With LDA, we obtain for Al2SSe2 (C2/m, #12) a computed band gap of 1.8 eV.
Calculations on Zn4Mg3S7 (R3m, #160) with PBEsol yield a bulk modulus of 68 GPa.
Calculations on F (fluorine) (Fmmm, #69) (external pressure of 1 GPa) with SevenNet-l3i5+D3(BJ) (machine-learned potential) (remark: doubtful: it relaxed to a cell whose proportions differ from the given one's by over 8%) yield a lowest optical phonon at the zone centre (negative if imaginary) of -139.5 cm⁻¹.
With GAM, we obtain for Heusler InPd2Ti a density of states within about 0.2 eV of the Fermi level of 0.888 states/eV per atom and a mean Fermi velocity of 2.608 10⁵ m/s.
With PET-OMat-S (machine-learned potential), we obtain for Zn5S2Se2Te (I-4m2, #119) a bulk modulus of 57 GPa.
With HSE06, we obtain for Au2Pd2Mo (P-3m1, #164) a density of states within about 0.2 eV of the Fermi level of 0.604 states/eV per atom.
Calculations on Ga5N2As3 (Imm2, #44) with r²SCAN yield a lowest optical phonon at the zone centre (negative if imaginary) of 72.87 cm⁻¹.
With LDA, we obtain for Cu2IrFe (P4mm, #99) (remark: not the ground state) a density of states within about 0.2 eV of the Fermi level of 1.065 states/eV per atom, a mean Fermi velocity of 2.838 10⁵ m/s, a spin polarisation near the Fermi level of -1.06 % and a largest spin moment on one atom of 2.059 μB.